RPBE ΔSCF on r2SCAN+rVV10 geometries predicts that a C atom (bonded to 3 C, and to Mo of the surface) of intact adsorbed (2,4-dimethylpentadienyl)(ethylcyclopentadienyl)ruthenium on pristine Mo(110) (coverage 0.89 × 10¹⁴ cm⁻²) (remark: its lab check passed, but had no case like this; partly dissociated, with a bond stretched by over 18%) has a C 1s core-level binding energy relative to E$_{F}$ (calibrated against one experimental peak) of 284.12 eV.
r2SCAN ΔSCF on r2SCAN+rVV10 geometries gives a C atom (in C12H29N3Ta; bonded to N and 3 C) of the adsorbed product of the step O-H* + Ta(NtBu)(NEt2)3 → O-Ta(NtBu)(NEt2)2* + HNEt2 on hydroxyl-covered hexagonal La$_{2}$O$_{3}$(0001) bearing 10.0 OH groups per square nanometer (coverage 0.83 × 10¹⁴ cm⁻²) (remark: its lab check passed, but had no case like this; one of several forms of this termination; the surface is metastable, as it has a lower form; the product may have lower forms; a little less sure, as it converged slowly) a binding energy E$_{b}$ of the carbon 1s level with respect to the vacuum level of the surface without adsorbates (calibrated to one measured line) of 289.40 eV.
r2SCAN ΔSCF on r2SCAN+rVV10 geometries gives a C atom (bonded to H, 2 C and Ir; one of 5 alike) of intact adsorbed (1,3-cyclohexadiene)(methylcyclopentadienyl)iridium on pristine Ir(111) (coverage 0.98 × 10¹⁴ cm⁻²) (remark: its lab check passed, but had no case like this; partly dissociated, with a bond stretched by over 18%) a C 1s core-level binding energy relative to E$_{F}$ (calibrated against one experimental peak) of 283.90 eV.
HSE06 ΔSCF on r2SCAN+rVV10 geometries gives a C atom (in C8H10O2Ru; bonded to 2 H, C and Ru; one of 2 alike) of the adsorbed product of the step Ru(dmbd)(CO)3 → Ru(dmbd)(CO)2* + CO (dmbd = 2,3-dimethylbutadiene) on hydroxylated monoclinic HfO2(-111), with 2.3 terminal OH and 2.3 bridging OH per nm² (coverage 0.76 per nm²) (remark: its lab check passed, but had no case like this; the product may have lower forms) a binding energy E$_{b}$ of the carbon 1s level with respect to the vacuum level of the surface without adsorbates (calibrated to one measured line) of 288.63 eV.
RPBE ΔSCF on r2SCAN+rVV10 geometries predicts that a C atom (in CH3ClSi; bonded to 3 H and Si) of reacted SiMeCl3 (split into CH3ClSi (on O and Ru) and 2 × Cl (on Ru)) on (2×2)-O/Ru(0001) (0.25 ML, hcp hollow) (coverage 0.99 × 10¹⁴ cm⁻²) (remark: its lab check passed, but had no case like this; other products may be lower) has a C 1s core-level binding energy relative to E$_{F}$ (calibrated against one experimental peak) of 283.83 eV.
r2SCAN ΔSCF on r2SCAN+rVV10 geometries predicts that a C atom (in a molecule with no bond to the surface; bonded to N and 3 C; one of 2 alike) of intact adsorbed W(NtBu)2(NMe2)2 on β-Si$_{3}$N$_{4}$(0001) surface with 6.0 NH$_{2}$ and 6.0 NH groups per nm² (coverage 0.67 × 10¹⁴ cm⁻²) (remark: its lab check passed, but had no case like this) has a binding energy E$_{b}$ of the carbon 1s level with respect to the vacuum level of the surface without adsorbates (calibrated to one measured line) of 290.22 eV.
r2SCAN ΔSCF on r2SCAN+rVV10 geometries predicts that a C atom (in a molecule with no bond to the surface; bonded to 3 C) of intact adsorbed benzaldehyde on α-cristobalite SiO2(101) with 2.4 OSiMe3 and 2.4 OH per nm² (coverage 0.61 per nm²) (remark: its lab check passed, but had no case like this; one of several forms of this termination; at best metastable, as a reacted form is lower) has a binding energy E$_{b}$ of the carbon 1s level with respect to the vacuum level of the surface without adsorbates (calibrated to one measured line) of 290.22 eV.
PBEsol ΔSCF on r2SCAN+rVV10 geometries predicts that a C atom (bonded to 2 F and 2 C; one of 4 alike) of intact adsorbed octafluorocyclobutane on clean (001) face of TiSi$_{2}$ in the C54 structure (coverage 0.64 × 10¹⁴ cm⁻²) (remark: its lab check passed, but had no case like this; the thin slab distorts; the surface is metastable, as it has a lower form; at best metastable, as a reacted form is lower) has a C 1s core-level binding energy relative to E$_{F}$ (calibrated against one experimental peak) of 290.55 eV.